Calculated properties

Calculations on orthorhombic Pt2GeSi in Pmn21 (under biaxial strain of +1% in the (010) plane) with SevenNet-l3i5 (machine-learned potential) yield a strain-induced change in total energy of 1.189 meV atom⁻¹ and a mean biaxial stress (tension positive) of 1.198 GPa.
With revPBE, we obtain for hexagonal SrCuSb in P63/mmc (uniaxial strain ∥ [0001]: +1%) a strain-induced change in total energy of 0.591 meV atom⁻¹ and an axial stress under uniaxial loading (tensile positive) of 0.534 GPa.
Calculations on cubic Sr2TiSnO6 in Fm-3m (uniaxial strain ∥ [110]: -2.4%) with PET-OMat-S (machine-learned potential) yield a strain-induced change in total energy of 5.433 meV atom⁻¹ and an axial stress under uniaxial loading (tensile positive) of -5.581 GPa.
Calculations on trigonal BaSr2Ti3O9 in P-3m1 (under biaxial strain of +0.5% in the (0001) plane) with rigid-ion Morse (force field) yield a strain-induced change in total energy of 0.750 meV atom⁻¹ and a mean biaxial stress (tension positive) of 1.892 GPa.
Calculations on GaAlN2 in R3m (+3% biaxial strain in the (11-20) plane) with DFT (r2SCAN) yield a strain-induced change in total energy of 26.85 meV atom⁻¹ and a mean biaxial stress (tension positive) of 12.66 GPa.
Calculations on MnFe2 in P-3m1 (+0.75% biaxial strain in the (0001) plane) with MACE-MPA-0 (machine-learned potential) yield a strain-induced change in total energy of 1.231 meV atom⁻¹ and a mean biaxial stress (tension positive) of 2.351 GPa.
With PET-OMat-S (machine-learned potential), we obtain for rhombohedral Hf3ZrC4 in R-3m (uniaxial strain ∥ [0001]: -0.75%) a strain-induced change in total energy of 0.799 meV atom⁻¹ and an axial stress under uniaxial loading (tensile positive) of -2.730 GPa.
Calculations on alpha-quartz silica (under biaxial strain of +2.25% in the (0001) plane, other dimensions fixed) with Tersoff (force field) yield a strain-induced change in total energy of 6.994 meV atom⁻¹ and a mean biaxial stress (tension positive) of 3.594 GPa.
With MACE-MPA-0 (machine-learned potential), we obtain for Ti4CrC5 in R-3m (-0.5% biaxial strain in the (0001) plane) a strain-induced change in total energy of 0.857 meV atom⁻¹ and a mean biaxial stress (tension positive) of -2.848 GPa.
With DFT-PBE, we obtain for RbYOTe in Pmm2 (-0.75% biaxial strain in the (001) plane) a strain-induced change in total energy of 0.418 meV atom⁻¹ and a mean biaxial stress (tension positive) of -0.265 GPa.
Calculations on CoPt2NiAl4 in I4mm (-1% biaxial strain in the (001) plane) with PET-OMat-S (machine-learned potential) yield a strain-induced change in total energy of 0.569 meV atom⁻¹ and a mean biaxial stress (tension positive) of -0.741 GPa.
Calculations on trigonal Cd2HgF6 in P-3m1 (under biaxial strain of +3% in the (0001) plane, other dimensions fixed) with DFT (r2SCAN) (remark: doubtful) yield a strain-induced change in total energy of 14.52 meV atom⁻¹.
With DFT (LDA), we obtain for half-Heusler ZrCoBi (uniaxial strain ∥ [110]: -0.75%) a strain-induced change in total energy of 0.599 meV atom⁻¹ and an axial stress under uniaxial loading (tensile positive) of -1.353 GPa.
With SevenNet-0 (machine-learned potential), we obtain for orthorhombic CrMoN2 in Pmm2 (under biaxial strain of -1.5% in the (001) plane, other dimensions fixed) a strain-induced change in total energy of 11.27 meV atom⁻¹ and a mean biaxial stress (tension positive) of -13.20 GPa.
Calculations on tetragonal B2NAs in P-4m2 (uniaxial strain ∥ [001]: -1.5%) with DFT-PBE yield a strain-induced change in total energy of 2.720 meV atom⁻¹ and an axial stress under uniaxial loading (tensile positive) of -5.848 GPa.
With DFT-PBE, we obtain for an atomically thin sheet of molybdenum ditelluride (uniaxially strained in-plane by +2%, normal to a shortest lattice vector, remaining dimensions unchanged) a strain-induced change in total energy of 4.259 meV atom⁻¹ and a uniaxial stress as force per unit width (positive for tension) of 1.721 N/m.
With SevenNet-l3i5+D3(BJ) (machine-learned potential), we obtain for trigonal lanthanum lutetium oxide in P3m1 (uniaxial strain ∥ [0001]: -1.6%) a strain-induced change in total energy of 1.255 meV atom⁻¹ and an axial stress under uniaxial loading (tensile positive) of -1.742 GPa.
Calculations on an atomically thin sheet of tungsten disulfide (biaxial strain ε∥ = +1%) with DFT-PBEsol yield a strain-induced change in total energy of 3.052 meV atom⁻¹ and an average in-plane stress (tensile positive) of 1.723 N/m.
Calculations on alpha-Bi2SeO5 (under biaxial strain of -3% in the (100) plane) with PET-OMat-S+D3(BJ) (machine-learned potential) yield a strain-induced change in total energy of 10.99 meV atom⁻¹ and a mean biaxial stress (tension positive) of -3.723 GPa.
Calculations on rhombohedral Mg2Cd4ZnS7 in R-3m (under biaxial strain of +2% in the (0001) plane, other dimensions fixed) with PET-OMAD-S (machine-learned potential) yield a strain-induced change in total energy of 8.176 meV atom⁻¹ and a mean biaxial stress (tension positive) of 3.373 GPa.
Calculations on orthorhombic scandium tantalate in Cmc21 (under biaxial strain of +1.6% in the (100) plane) with DFT-PBE yield a strain-induced change in total energy of 3.715 meV atom⁻¹ and a mean biaxial stress (tension positive) of 3.188 GPa.
With PET-OMat-S (machine-learned potential), we obtain for an atomically thin sheet of germanium selenide (biaxial strain ε∥ = +2%) (remark: doubtful: it relaxed to a cell whose proportions differ from the given one's by over 8%) a strain-induced change in total energy of 4.865 meV atom⁻¹ and an average in-plane stress (tensile positive) of 0.855 N/m.
With DFT-PBEsol, we obtain for HfTiO4 in I-4m2 (+2% uniaxial strain along [001], other dimensions held) a strain-induced change in total energy of 3.018 meV atom⁻¹ and an axial stress under uniaxial loading (tensile positive) of 4.253 GPa.
With DFT-PBEsol, we obtain for cubic cadmium pyroantimonate in Fd-3m (uniaxial strain ∥ [001]: +1%) a strain-induced change in total energy of 0.753 meV atom⁻¹ and an axial stress under uniaxial loading (tensile positive) of 2.091 GPa.
Calculations on tetragonal Sr2ZrSnO6 in P4/m (under biaxial strain of +1% in the (001) plane) with rigid-ion Morse (force field) yield a strain-induced change in total energy of 2.542 meV atom⁻¹ and a mean biaxial stress (tension positive) of 2.908 GPa.
With DFT-PBE, we obtain for trigonal Mg2Cd2Se3Te in P3m1 (under biaxial strain of +2.4% in the (0001) plane) a strain-induced change in total energy of 7.428 meV atom⁻¹ and a mean biaxial stress (tension positive) of 1.608 GPa.
Calculations on chalcopyrite copper gallium diselenide (under biaxial strain of +1.6% in the (001) plane) with DFT (LDA) yield a strain-induced change in total energy of 2.996 meV atom⁻¹ and a mean biaxial stress (tension positive) of 1.394 GPa.
Calculations on clinopyroxene NaTiSi2O6 (uniaxial strain ∥ [100]: +1.5%) with MACE-MPA-0 (machine-learned potential) yield a strain-induced change in total energy of 1.058 meV atom⁻¹ and an axial stress under uniaxial loading (tensile positive) of 2.004 GPa.
Calculations on rhombohedral Mg2TiGeO6 in R3 (under biaxial strain of +1.6% in the (0001) plane, other dimensions fixed) with DFT-PBE yield a strain-induced change in total energy of 6.643 meV atom⁻¹ and a mean biaxial stress (tension positive) of 6.698 GPa.
With SCAN, we obtain for wurtzite SiGe in P63mc (under biaxial strain of +3% in the (0001) plane) a strain-induced change in total energy of 22.96 meV atom⁻¹ and a mean biaxial stress (tension positive) of 5.760 GPa.
With PET-OMAD-S (machine-learned potential), we obtain for monoclinic BST50 in Pm (uniaxial strain ∥ [010]: +1.5%) (remark: doubtful: the cells may differ in a second way, such as a distortion that only some of them made, so their differences needn't come from the stated change) a strain-induced change in total energy of 2.295 meV atom⁻¹ and an axial stress under uniaxial loading (tensile positive) of 3.448 GPa.
With PET-OMat-S (machine-learned potential), we obtain for ScInAl2N4 in Pm (+2.4% uniaxial strain along [010]) a strain-induced change in total energy of 4.564 meV atom⁻¹ and an axial stress under uniaxial loading (tensile positive) of 4.674 GPa.